First-principles data

[r2SCAN+U] CaYMn2O6 (space group Pmn2_1): mean atomic volume = 10.8 Å³ per atom
[r2SCAN+rVV10] LiTa2O5(OH) (space group Pmn21): mean atomic volume = 10.5 Å³ per atom